Calculations on a surface Mo atom (bonded to H and 10 Mo, and to C and Hf of the adsorbate; 0.1 Å above the adsorbate-free surface's top heavy atom; one of 2 alike) beside reacted HfCp2Cl2 (split into C10H9ClHf (on Mo), H (on Mo) and Cl (on Mo)) on adsorbate-free Mo(110) (0.89 nm⁻² coverage) with PBEsol ΔSCF on r2SCAN+rVV10 geometries (remark: its lab check passed, but had no case like this; other products may be lower) yield an E_B(Mo 3d5/2) (E_F = 0, calibrated to one experimental line) of 227.78 eV and a Mo 3d5/2 core-level shift with respect to the substrate line of -0.12 eV.